Simulation summary

- ordered Hf0.5Zr0.5O2 (Pc), fluorine–lanthanum complex (F_O–La_Hf), polar orthorhombic phase, Hf and Zr in alternate (001) planes, charge +1, spin 1/2, on the O site with 1 Hf and 2 Zr at a mean 2.11 Å, about C1 symmetry, nucleus: F with 2 Zr at 2.12 to 2.21 Å and 1 La at 2.45 Å, part of the defect, 3.41 Å from the atom with the most spin: PBEsol on HSE06 geometries (remark: a lower, rearranged state exists; in a test radical the isotropic part was over 25% off the all-electron value) isotropic ¹⁹F hyperfine coupling a 0.77 MHz, axial ¹⁹F hyperfine coupling b (A∥ = a + 2b) 1.24 MHz
- alpha-aluminum(III) oxide, fluorine–fluorine complex (F_O–F_O), charge +1, spin 1/2, about C2 symmetry, nucleus: F with 2 Al at 1.80 to 1.86 Å, part of the defect, 2.38 Å from the atom with the most spin, mean of 2 alike: DD-PBE0 on HSE06 geometries (remark: this charge is never the stable one) isotropic ¹⁹F hyperfine coupling a 1426 MHz, axial ¹⁹F hyperfine coupling b (A∥ = a + 2b) 106 MHz, net spin on the atom (in its Voronoi cell) 0.127 electrons
- zircon (ZrSiO4), fluorine–phosphorus complex (F_O–P_Si), charge -1, spin 1/2, about C1 symmetry, nucleus: F with 2 Zr at 2.10 to 2.18 Å, 3 O at 2.32 to 2.40 Å and 1 P at 2.40 Å, part of the defect, 2.18 Å from the atom with the most spin: r²SCAN on HSE06 geometries (remark: this charge is never the stable one; in a test radical the isotropic part was over 25% off the all-electron value) isotropic ¹⁹F hyperfine coupling a 31.9 MHz, axial ¹⁹F hyperfine coupling b (A∥ = a + 2b) 36.1 MHz
- gallium mononitride (GaN), fluorine–manganese complex (F_N–Mn_Ga), charge +2, spin 2, about Cs symmetry, nucleus: F with 3 Ga at 2.17 to 2.22 Å and 1 Mn at 2.29 Å, part of the defect, 2.29 Å from the atom with the most spin: HSE06 (remark: in a test radical the isotropic part was over 25% off the all-electron value) isotropic ¹⁹F hyperfine coupling a 72.9 MHz, axial ¹⁹F hyperfine coupling b (A∥ = a + 2b) 13.8 MHz
- bixbyite diindium trioxide, molybdenum–fluorine complex (Mo_In–F_i), charge 0, spin 1, on the In site with 6 O at a mean 2.19 Å, about C1 symmetry, nucleus: F with 1 Mo at 2.07 Å, 2 In at 2.23 to 2.31 Å and 2 O at 2.33 to 2.37 Å, part of the defect, 2.07 Å from the atom with the most spin: DD-PBE0 on HSE06 geometries isotropic ¹⁹F hyperfine coupling a 5.20 MHz, axial ¹⁹F hyperfine coupling b (A∥ = a + 2b) 12.6 MHz, net spin on the atom (in its Voronoi cell) 0.028 electrons
- 4H-carborundum (P6_3mc), scandium–fluorine complex (Sc_Si–F_i), 4H polytype, charge +1, spin 1/2, on the quasi-cubic site of Si, about Cs symmetry, nucleus: F with 1 C at 1.45 Å and 1 Sc at 1.88 Å, part of the defect, 2.48 Å from the atom with the most spin: DD-PBE0 on HSE06 geometries isotropic ¹⁹F hyperfine coupling a 86.7 MHz, axial ¹⁹F hyperfine coupling b (A∥ = a + 2b) 23.6 MHz, net spin on the atom (in its Voronoi cell) 0.018 electrons
- anatase titanium(IV) oxide (I4_1/amd), fluorine–yttrium complex (F_O–Y_Ti), charge +1, spin 1/2, about C2v symmetry, nucleus: F with 2 Ti at 2.16 to 2.18 Å and 1 Y at 2.22 Å, part of the defect, 4.55 Å from the atom with the most spin: HSE06 (remark: a lower, rearranged state exists; in a test radical the isotropic part was over 25% off the all-electron value) isotropic ¹⁹F hyperfine coupling a -3.70 MHz, axial ¹⁹F hyperfine coupling b (A∥ = a + 2b) -0.10 MHz
- quartz-type germanium(IV) oxide, fluorine–fluorine complex (F_O–F_O), charge -1, spin 1/2, about C1 symmetry, nucleus: F with 1 Ge at 1.73 Å, part of the defect, 2.58 Å from the atom with the most spin: PBEsol on HSE06 geometries (remark: this charge is never the stable one; in a test radical the isotropic part was over 25% off the all-electron value) isotropic ¹⁹F hyperfine coupling a 355 MHz, axial ¹⁹F hyperfine coupling b (A∥ = a + 2b) 28.2 MHz
- HfSiO4 (I41/amd), F on O's site next to Y on Hf's site, charge -1, spin 1/2, about Cs symmetry, nucleus: F with 1 Si at 1.95 Å, 1 Hf at 2.34 Å and 1 Y at 2.34 Å, part of the defect, 1.95 Å from the atom with the most spin: DD-PBE0 on HSE06 geometries (remark: this charge is never the stable one) isotropic ¹⁹F hyperfine coupling a -4.22 MHz, axial ¹⁹F hyperfine coupling b (A∥ = a + 2b) 1.53 MHz, net spin on the atom (in its Voronoi cell) 0.000 electrons
- elemental silicon (Si), selenium–fluorine complex (Se_Si–F_i), charge 0, spin 1/2, about Cs symmetry, nucleus: F with 1 Si at 1.62 Å, part of the defect, 3.13 Å from the atom with the most spin: DD-PBE0 on HSE06 geometries (remark: probably depends on the cell's size; sensitive to the k-mesh) isotropic ¹⁹F hyperfine coupling a 20.1 MHz, axial ¹⁹F hyperfine coupling b (A∥ = a + 2b) 4.42 MHz, net spin on the atom (in its Voronoi cell) 0.015 electrons